When PdSn3P4 (space group I-42m, No. 121) is calculated with r²SCAN, the volume is 24.1 Å³/atom.

When AsSb2S4 (space group R-3m, No. 166) is calculated with r²SCAN+rVV10, the volume is 22.7 Å³/atom.

We ran LDA on ZnSnGePAs (space group P1, No. 1) (-1% biaxial strain parallel to (001)) and found that its volume is 20.6 Å³/atom.

We ran PET-MAD-S 1.6 (machine-learned potential) on Pb2ZnSn3S6 (space group C2/m, No. 12) and found that its volume is 24.6 Å³/atom.

We ran SevenNet-l3i5 (machine-learned potential) on Al4NSb3 (space group Cm) and found that its volume is 25.9 Å³/atom.

When MnCo (space group Cmmm, No. 65) is calculated with PBEsol (remark: not the ground state; doubtful), the volume is 10.4 Å³/atom.

We ran vdW-DF3-opt2 on BaTa4S6 (space group P4/mmm, No. 123) and found that its volume is 19.6 Å³/atom.

When Cu3AgAl3 (space group R3, No. 146) is calculated with PBEsol, the volume is 13.6 Å³/atom.

When BiAs2PSe2Te4 (space group Pm, No. 6) is calculated with rev-vdW-DF2, the volume is 27.6 Å³/atom.

We ran HSE06 on Cs2Li4UO6 (space group P-3m1, No. 164) and found that its volume is 14.7 Å³/atom.

We ran LDA on Sc3As2Se (space group P-3m1, No. 164) (uniaxial [11-20] strain of +1.5%) and found that its volume is 19.4 Å³/atom.

We ran HSE06 on CdMoF6 (space group R-3, No. 148) (remark: doubtful: it relaxed to a cell whose proportions differ from the given one's by over 8%) and found that its volume is 16.7 Å³/atom.

When Zn3SiO2F6 (space group P-3m1, No. 164) is calculated with r²SCAN+D3(BJ), the volume is 12.1 Å³/atom.

When InSbF6 (space group C2/m) is calculated with PET-MAD-S 1.6 (machine-learned potential), the volume is 17.5 Å³/atom.

When GePbC (space group Ima2, No. 46) (under 9 GPa) is calculated with WC, the volume is 17.9 Å³/atom.

When C16H14IN3S2 (space group P1, No. 1) (under 4.5 GPa) is calculated with CHGNet 0.3.0+D3(BJ) (machine-learned potential), the volume is 8.4 Å³/atom.